DFT results

According to PET-MAD-S 1.6 (machine-learned potential), CFLaY (R-3m) (2 + 2 superlattice) has an elastic tensor component C44 of 49.86 GPa. According to EAM (force field), CuNi2Pt (P3m1) has an elastic tensor component C44 of 45.70 GPa, a highest zone-center phonon frequency of the computed cell of 296.2 cm-1, a Hill-averaged Poisson ratio of 0.347, a polycrystalline P-wave velocity of 4.163 km s⁻¹, a polycrystalline transverse sound velocity of 2.016 km s⁻¹ and a Debye temperature from elastic constants of 295.5 K. According to PET-OMat-S (machine-learned potential), In3NPSb (P3m1) has an elastic tensor component C44 of 18.19 GPa and a highest zone-center phonon frequency of the computed cell of 483.8 cm-1. According to DFT-PBE, Zn4S2TeSe (P-4m2) (1 + 1 superlattice) has an elastic tensor component C44 of 36.98 GPa. According to PET-OMat-S (machine-learned potential), CrN2Ti (P4/mmm) has an elastic tensor component C44 of 104.8 GPa, a Hill-averaged Poisson ratio of 0.243, a polycrystalline P-wave velocity of 8.246 km s⁻¹, a polycrystalline transverse sound velocity of 4.806 km s⁻¹ and a Debye temperature from elastic constants of 756.4 K. At the SevenNet-0 (machine-learned potential) level, AgCu2Ni (I4/mmm) shows an elastic tensor component C44 of 45.83 GPa. According to SevenNet-0 (machine-learned potential), CHfOTi (R3m) has an elastic tensor component C44 of 48.95 GPa, a Hill-averaged Poisson ratio of 0.353, a polycrystalline P-wave velocity of 5.109 km s⁻¹, a polycrystalline transverse sound velocity of 2.432 km s⁻¹ and a Debye temperature from elastic constants of 363.6 K. According to MACE-MPA-0+D3(BJ) (machine-learned potential), wurtzite AsGa (P63mc) has an elastic tensor component C44 of 28.22 GPa.